{"formula": "CoAl", "sg": "Pm-3m", "case": "free-standing 1.47 nm diameter [111] nanowire, 74 atoms per repeat, as Al37Co37", "xc": "r²SCAN on rescaled PBEsol geometries", "remark": "this method missed its lab check on elements' work functions", "work function [eV]": 4.73}
{"formula": "Ni2Si", "sg": "Pnma", "case": "free-standing 1.75 nm thick (001) film, 30 atomic layers, both faces Ni-terminated and cut 0.64 Å above the next Si layer", "xc": "RPBE on rescaled r²SCAN geometries", "remark": "this method missed its lab check on elements' work functions", "work function [eV]": 4.52}
{"formula": "cubic tantalum nitride (TaN)", "sg": "Fm-3m", "case": "free-standing (111) slab, 0.64 nm thick,, 5-layer slab, Ta-terminated on both sides", "xc": "RPBE on rescaled r²SCAN geometries", "remark": "this method missed its lab check on elements' work functions", "work function [eV]": 4.72}
{"formula": "H-covered ZrN(100) at a coverage of 7.2 H atoms/nm², starting from the clean surface", "case": "surface area of 0.84 nm² per cell", "xc": "r²SCAN+rVV10", "remark": "a rebuilt layer, which a real surface needn't reach", "work function [eV]": 4.15, "modification-induced work function change, ΔΦ [eV]": 1.86}
{"formula": "initially unpassivated gold (100) surface with iodine adsorbed to an areal density of 3.0 atoms/nm²", "case": "surface area of 1.34 nm² per cell", "xc": "r²SCAN+rVV10", "remark": "this method missed its lab check on level shifts", "work function [eV]": 5.15, "modification-induced work function change, ΔΦ [eV]": 0.03}
{"formula": "cubic Al-Sc compound Al2Sc", "sg": "Fd-3m", "case": "free-standing (111) slab, 1.53 nm thick,, slab of 13 atomic layers cleaved to leave Al 1.64 Å above the underlying Sc plane on each face", "xc": "DFT-r2SCAN", "remark": "this method missed its lab check on elements' work functions", "work function [eV]": 4.35}
{"formula": "an adlayer of atomic Cl on Al-terminated NiAl(100)", "case": "1.0 nm² cell", "xc": "rev-vdW-DF2", "Φ at 1.0 adsorbates per nm² [eV]": 4.28, "average QTAIM (Bader) charge per adsorbate at 1.0 nm⁻² [e]": -0.88, "Φ at 3.0 adsorbates per nm² [eV]": 4.72, "average QTAIM (Bader) charge per adsorbate at 3.0 nm⁻² [e]": -0.86, "Φ at 5.0 adsorbates per nm² [eV]": 5.11, "average QTAIM (Bader) charge per adsorbate at 5.0 nm⁻² [e]": -0.84}
{"formula": "cubic molybdenum silicide (Mo3Si)", "sg": "Pm-3n", "case": "free-standing (111) slab, 0.74 nm thick,, 11-layer slab, Si-terminated on both sides", "xc": "RPBE on rescaled r²SCAN geometries", "remark": "this method missed its lab check on elements' work functions", "work function [eV]": 4.17}
{"formula": "an adlayer of atomic H on Al/Cu-terminated η2-CuAl(001) (axes b < c < a)", "case": "1.23 nm² cell", "xc": "rev-vdW-DF2", "remark": "the surface itself rearranges", "Φ at 12.2 adsorbates per nm² [eV]": 5.40, "average QTAIM (Bader) charge per adsorbate at 12.2 nm⁻² [e]": -0.62, "Φ at 14.6 adsorbates per nm² [eV]": 5.52, "average QTAIM (Bader) charge per adsorbate at 14.6 nm⁻² [e]": -0.63, "Φ at 16.2 adsorbates per nm² [eV]": 5.24, "average QTAIM (Bader) charge per adsorbate at 16.2 nm⁻² [e]": -0.62}
{"formula": "tetragonal Al-Hf compound Al3Hf", "sg": "I4/mmm", "case": "free-standing (112) slab, 0.94 nm thick,, D0_22 structure, 4 atomic layers thick", "xc": "PBEsol on rescaled r²SCAN geometries", "remark": "this method missed its lab check on elements' work functions", "work function [eV]": 4.16}
{"formula": "tetragonal Os-Al compound Os2Al3", "sg": "I4/mmm", "case": "freestanding NW (wire axis ∥ [100], D = 0.47 nm), Al2Os2 per period, 4 atoms in total", "xc": "PBEsol on rescaled r²SCAN geometries", "remark": "this method missed its lab check on elements' work functions; the relaxation wasn't fully converged", "work function [eV]": 4.00}
{"formula": "hexagonal Os", "sg": "P6_3/mmc", "case": "free-standing (0001) slab, 0.65 nm thick,, 3-atomic-layer slab, ordered N adsorption on the top side at a coverage of 7.7 × 10¹⁴ atoms/cm²", "xc": "RPBE on rescaled r²SCAN geometries", "remark": "this method missed its lab check on elements' work functions", "electron work function W, mean of the top and bottom sides [eV]": 5.50}
{"formula": "initially unpassivated molybdenum (100) surface with hydrogen adsorbed to an areal density of 5.1 atoms/nm²", "case": "surface area of 0.79 nm² per cell", "xc": "RPBE//r²SCAN+rVV10", "remark": "a rebuilt layer, which a real surface needn't reach; r2SCAN+rVV10 missed its lab check on level shifts; r2SCAN+rVV10's magnetism here may be an artefact", "work function [eV]": 4.32, "modification-induced work function change, ΔΦ [eV]": 0.41}
{"formula": "Cu2Al3", "sg": "P-3m1", "case": "free-standing 1 nm thick (0001) film, 10 atomic layers, both faces Al-terminated and cut 0.95 Å above the next Cu layer", "xc": "DFT-r2SCAN", "remark": "this method missed its lab check on elements' work functions", "work function [eV]": 4.23}
{"formula": "cubic Co", "sg": "Fm-3m", "case": "free-standing (100) slab, 2.94 nm thick,, 17-layer slab", "xc": "RPBE on rescaled PBEsol geometries", "remark": "this method missed its lab check on elements' work functions", "work function [eV]": 4.37}
{"formula": "hexagonal tantalum silicide (TaSi2)", "sg": "P6_222", "case": "freestanding NW (wire axis ∥ [0001], D = 0.47 nm), Ta3Si5 per period, 8 atoms in total", "xc": "RPBE on rescaled r²SCAN geometries", "remark": "this method missed its lab check on elements' work functions", "work function [eV]": 4.37}
{"formula": "cubic Ag", "sg": "Fm-3m", "case": "free-standing (111) slab, 1.19 nm thick,, 5-atomic-layer slab, ordered O adsorption on the top side at a coverage of 6.9 × 10¹⁴ atoms/cm²", "xc": "DFT-r2SCAN", "remark": "this method missed its lab check on elements' work functions; magnetic here, unlike the bulk, perhaps spuriously", "electron work function W, mean of the top and bottom sides [eV]": 5.49}
{"formula": "orthorhombic zirconium silicide (ZrSi2)", "sg": "Cmcm", "case": "freestanding NW (wire axis ∥ [001], D = 0.93 nm), Zr5Si10 per period, 15 atoms in total", "xc": "RPBE on rescaled r²SCAN geometries", "remark": "this method missed its lab check on elements' work functions; partly reconstructed from the ideal cut", "work function [eV]": 3.89}
{"formula": "AuAl2", "sg": "Fm-3m", "case": "free-standing 1.49 nm diameter [110] nanowire, 41 atoms per repeat, as Al27Au14", "xc": "DFT-r2SCAN", "remark": "this method missed its lab check on elements' work functions; partly reconstructed from the ideal cut", "work function [eV]": 4.27}
{"formula": "cubic Os-Al compound OsAl", "sg": "Pm-3m", "case": "free-standing (111) slab, 0.43 nm thick,, 5-layer slab, Al-terminated on both sides", "xc": "RPBE on rescaled r²SCAN geometries", "remark": "this method missed its lab check on elements' work functions", "work function [eV]": 4.62}
{"formula": "adlayer of Me-amd on Al/Cu-terminated θ-CuAl2(101)", "case": "1.88 nm² cell, Me-amd: N,N'-dimethylacetamidinate", "xc": "rev-vdW-DF2", "Φ at 2.7 adsorbates per nm² [eV]": 2.24, "average QTAIM (Bader) charge per adsorbate at 2.7 nm⁻² [e]": -0.99, "Φ at 3.2 adsorbates per nm² [eV]": 2.04, "average QTAIM (Bader) charge per adsorbate at 3.2 nm⁻² [e]": -1.00}
{"formula": "trigonal Ni-Al compound Ni2Al3", "sg": "P-3m1", "case": "free-standing (10-10) slab, 2.84 nm thick,, 25-layer slab, Al-terminated on both sides", "xc": "DFT-r2SCAN", "remark": "this method missed its lab check on elements' work functions", "work function [eV]": 3.99}
{"formula": "tetragonal Ru-Al compound Ru2Al3", "sg": "I4/mmm", "case": "freestanding NW (wire axis ∥ [100], D = 1.34 nm), Al19Ru13 per period, 32 atoms in total", "xc": "RPBE on rescaled r²SCAN geometries", "remark": "this method missed its lab check on elements' work functions", "work function [eV]": 4.18}
{"formula": "tetragonal Al-Ti compound Al3Ti", "sg": "I4/mmm", "case": "free-standing (101) slab, 1.13 nm thick,, D0_22, 13-layer slab, both surfaces Al-terminated, cleavage plane 0.87 Å above the next Al plane", "xc": "DFT-r2SCAN", "remark": "this method missed its lab check on elements' work functions", "work function [eV]": 4.07}